| crystal | case | functional | remark | Eb (positive if bound) vs. interstitial F 4.2 Å into amorphous Al2O3, EF at the valence band maximum of amorphous InGaZnO4 [eV] | fluorine binding energy with respect to interstitial F 4.2 Å into amorphous Al2O3 (positive = bound), Fermi level in the middle of the amorphous InGaZnO4 band gap [eV] | binding energy (positive if bound) relative to interstitial F 4.2 Å into the amorphous Al2O3, Fermi level at the CBM of amorphous InGaZnO4 [eV] |
|---|---|---|---|---|---|---|
| O vacancy with added F near the amorphous Al2O3/amorphous InGaZnO4 interface | 0.6 angstroms inside the Al2O3 (amorphous) from interface 1 | DFT (r2SCAN) | one site in one model; a lower structure may be missing; not checked against measurements | 0.81 | 0.81 | 0.81 |